First-principles data

Ca2Pd4AuGa3 in P-4m2, no. 115
functional: r²SCAN
Bader volume averaged over Ca sites: 13.8 Å^3
Bader volume averaged over Pd sites: 22.2 Å^3
Bader volume averaged over Au sites: 23.1 Å^3
Bader volume averaged over Ga sites: 16.6 Å^3

TaAsO4 in C2/m, no. 12
functional: r²SCAN+rVV10
occupation n_5d per Ta atom: 2.3
VBM-referenced center of mass of the occupied Ta 5d partial DOS: -4.14 eV
occupation n_4s per As atom: 1.4
VBM-referenced center of mass of the occupied As 4s partial DOS: -6.51 eV
occupation n_4p per As atom: 1.7
VBM-referenced center of mass of the occupied As 4p partial DOS: -3.57 eV